{"compound": "C2MoPr2", "space_group": "P4_2/mnm", "method": "r²SCAN", "absorption cross section per particle volume (C_abs/V) for a small sphere immersed in water, 400 to 700 nm [μm²/μm³]": 15, "absorption cross section per particle volume (C_abs/V) for a small sphere immersed in water, 700 to 1350 nm [μm²/μm³]": 5.4}
{"compound": "Fe3(PO4)2·8H2O", "space_group": "C2/m", "method": "r2SCAN+U+rVV10", "θCW [K]": -16}
{"compound": "C7H8N2OS2", "space_group": "P-1", "method": "r2SCAN+rVV10", "conduction-band effective mass [m₀]": 1.70}
{"compound": "As2CrMgO7", "space_group": "P2_1/c", "method": "r2SCAN+U", "conduction-band effective mass [m₀]": 0.47}
{"compound": "Ca5Sb2Te2", "space_group": "Cmce", "method": "r2SCAN+rVV10", "n(Te 5p) per atom summed over filled states": 5.4, "tellurium 5p band centre (filled states only, valence band top at zero) [eV]": -3.16}
{"compound": "AuLaS3Sr", "space_group": "P2_1/m", "method": "r2SCAN+rVV10", "effective mass of holes in the b direction [m₀]": 0.25, "effective hole mass parallel to a [m₀]": 1.5, "out-of-plane hole effective mass (⊥ ab) [m₀]": 15}
{"compound": "Ag2BaPd", "space_group": "Cmcm", "method": "r²SCAN", "volume per atom [Å³/atom]": 24.9}
{"compound": "AgBiPd2", "space_group": "Fm-3m", "method": "r²SCAN", "absorption cross section per particle volume (C_abs/V) for a small sphere immersed in water, 400 to 700 nm [μm²/μm³]": 14, "absorption cross section per particle volume (C_abs/V) for a small sphere immersed in water, 700 to 1350 nm [μm²/μm³]": 8.7}
{"compound": "Sr5Mg4Zn", "space_group": "P4/mmm", "method": "r²SCAN", "average Bader volume of Sr [Å³]": 25.0, "average Bader volume of Mg [Å³]": 46.6, "average Bader volume of Zn [Å³]": 41.5}
{"compound": "VRh6Pd", "space_group": "P4/mmm", "method": "r²SCAN", "optical reflectivity R at 450 nm [%]": 76, "optical reflectivity R at 550 nm [%]": 78, "optical reflectivity R at 633 nm [%]": 77, "optical reflectivity R at 650 nm [%]": 77}
{"compound": "Al2Ti3Zn", "space_group": "P4/mmm", "method": "r²SCAN", "volume magnetization μ0M [T]": 0.23, "spin polarisation at the Fermi level [%]": 16}
{"compound": "HfN5Sc5", "space_group": "C2/m", "method": "HSE06", "calculated energy gap [eV]": 0.00}
{"compound": "K2O6TaU", "space_group": "Fm-3m", "method": "r2SCAN+U", "nearest-neighbour bond length d(Ta–O) [Å]": 1.99, "nearest-neighbour bond length d(U–O) [Å]": 2.16, "nearest-neighbour bond length d(K–O) [Å]": 2.94}
{"compound": "PPtTm", "space_group": "P-6m2", "method": "r²SCAN", "B0 [GPa]": 143}
{"compound": "YPd7Ga2", "space_group": "I4/mmm", "method": "r²SCAN", "L*": 81, "a* coordinate in CIELAB color space": -2, "b* (CIELAB color)": 6, "CIELAB chroma C*": 6}
{"compound": "SiTe3Ti", "space_group": "R-3", "method": "r2SCAN+rVV10", "calculated smallest direct gap [eV]": 0.38, "calculated electronic band gap Eg with SOC included [eV]": 0.30}